First-principles data

freestanding (100)-oriented film of rocksalt MgO (Fm-3m, 8 cation layers thick), (2×2) surface cell of 35 Å², 5 H₂O adsorbed per side
functional: PBEsol on r2SCAN+rVV10 geometries
remark: not checked against measurements
energy relative to the bulk rock salt (Fm-3m) phase and free H2O at 0 K: -148.0 meV per cation